Calculated properties

We ran DFT-r2SCAN on the (110) surface of Cu2MnIn [Fm-3m] (ending in Cu2MnIn over Cu2MnIn) and found that its tensile surface stress averaged over directions is 2.1 N/m. We ran DFT-r2SCAN on the (110) face of orthorhombic La5Ge6 [Cmmm] (terminated by Ge over La, Ge and La) and found that its tensile surface stress averaged over directions is 1.8 N/m. We ran DFT-r2SCAN on the (101) face of tetragonal Al3Mn [I4/mmm] (terminated by a half layer of Al over Al and Mn) and found that its tensile surface stress averaged over directions is 2.2 N/m. We ran DFT-r2SCAN on the (100) surface of CaIrO4 [P21] (ending in O over O and CaIr) and found that its tensile surface stress averaged over directions is 1.8 N/m. When the (100) face of monoclinic BaTeO4 [P21/c] (terminated by O over Ba) is calculated with DFT-r2SCAN, the tensile surface stress averaged over directions is 0.1 N/m. We ran r²SCAN+rVV10 on the (110) face of monoclinic InTeS [P21/c] (terminated by Te over 2 S) and found that its tensile surface stress averaged over directions is 0.8 N/m. We ran DFT-r2SCAN on the (112) surface of Sr2Zn4InGe3 [P-4m2] (ending in Ge over Zn) and found that its tensile surface stress averaged over directions is 1.0 N/m. When the (101) surface of LaPt2B2C [I4/mmm] (ending in half a plane of La over Pt) is calculated with DFT-r2SCAN, the tensile surface stress averaged over directions is 2.3 N/m. When the (10-11) surface of Zr5Sn3 [P63/mcm] (ending in half a plane of Zr over Sn) is calculated with DFT-r2SCAN, the tensile surface stress averaged over directions is 1.1 N/m. We ran DFT-r2SCAN on the (20-1) surface of SrCa6Ag2 [C2/m] (ending in Ca over Ca and Ca) and found that its tensile surface stress averaged over directions is 0.3 N/m. We ran DFT-r2SCAN on the (100) face of cubic Mo2Hf [Fd-3m] (terminated by a half layer of Mo over Hf) and found that its tensile surface stress averaged over directions is 3.1 N/m. When the (110) face of orthorhombic Sn2Sr5P6 [Pbam] (terminated by Sr over P, Sr and SnP2) is calculated with r²SCAN+rVV10, the tensile surface stress averaged over directions is -0.7 N/m. We ran DFT-r2SCAN on the (001) face of monoclinic NbAlO4 [C2/m] (terminated by O over AlO) and found that its tensile surface stress averaged over directions is 3.0 N/m. When the (011) face of orthorhombic Sc3GeS2 [Immm] (terminated by a half layer of Sc over S, Sc and Ge) is calculated with DFT-r2SCAN, the tensile surface stress averaged over directions is -0.4 N/m. We ran DFT-r2SCAN on the (100) face of cubic SrB6 [Pm-3m] (terminated by a half layer of Sr over B) and found that its tensile surface stress averaged over directions is -0.6 N/m. When the (001) face of tetragonal ordered Hg0.25Cd0.75Te [I-42m] (terminated by a half layer of Cd over 2 Te) is calculated with r²SCAN+rVV10, the tensile surface stress averaged over directions is 0.2 N/m. We ran DFT-r2SCAN on the (100) face of tetragonal CuZrGeAs [P4/nmm] (terminated by CuZrGeAs over CuZrGeAs) and found that its tensile surface stress averaged over directions is 1.1 N/m. We ran DFT-r2SCAN on the (111) face of B2 RuZr (terminated by a half layer of Ru over Zr) and found that its tensile surface stress averaged over directions is 2.6 N/m. When the (111) face of cubic ReEuBa2O6 [Fm-3m] (terminated by a half layer of Eu over Ba) is calculated with DFT-r2SCAN, the tensile surface stress averaged over directions is 1.6 N/m. When the (110) face of cubic InPt4Ce [F-43m] (terminated by a half layer of Pt over CePt2In) is calculated with DFT-r2SCAN, the tensile surface stress averaged over directions is 2.2 N/m. When the (111) face of cubic Laves phase Pd2Ca (terminated by a half layer of Pd over Ca) is calculated with DFT-r2SCAN, the tensile surface stress averaged over directions is 2.0 N/m. When the (001) surface of ZrBi [Cmcm] (ending in Bi over Zr) is calculated with DFT-r2SCAN, the tensile surface stress averaged over directions is 2.4 N/m. When the (0001) face of hexagonal Tl [P63/mmc] (terminated by Tl over Tl) is calculated with DFT-r2SCAN, the tensile surface stress averaged over directions is 0.7 N/m. When the (10-1) face of monoclinic Sn5MgTe6 [C2/m] (terminated by Te over MgSn5Te4) is calculated with r²SCAN+rVV10, the tensile surface stress averaged over directions is 0.0 N/m. We ran r²SCAN+rVV10 on the (201) surface of La2S3 [Pnma] (ending in half a plane of S over S (out of LaS), half a plane of La, La (out of LaS), half a plane of S and S) and found that its tensile surface stress averaged over directions is 0.2 N/m. We ran r²SCAN+rVV10 on the (010) face of orthorhombic HgGeSe [Pmn21] (terminated by Hg over Ge) and found that its tensile surface stress averaged over directions is 0.2 N/m. When the (100) face of cubic In7Pd3 [Im-3m] (terminated by a half layer of In over 4 In) is calculated with DFT-r2SCAN, the tensile surface stress averaged over directions is 0.4 N/m. When the (10-11) face of trigonal Mg2BaP2 [P-3m1] (terminated by Mg over P) is calculated with r²SCAN+rVV10, the tensile surface stress averaged over directions is 0.5 N/m. We ran DFT-r2SCAN on the (101) face of tetragonal SnLaCa [I4/mmm] (terminated by a half layer of Ca over La) and found that its tensile surface stress averaged over directions is 0.5 N/m. When the (101) face of tetragonal Cu4Ti3 [I4/mmm] (terminated by a half layer of Ti over Cu and Ti) is calculated with DFT-r2SCAN, the tensile surface stress averaged over directions is 2.0 N/m. We ran DFT-r2SCAN on the (111) face of L21 AlCrCo2 (terminated by a half layer of Al over Co) and found that its tensile surface stress averaged over directions is 0.5 N/m. When the (10-11) face of hexagonal Cu2MgY [P63/mmc] (terminated by a half layer of Mg over Y) is calculated with DFT-r2SCAN, the tensile surface stress averaged over directions is 1.0 N/m.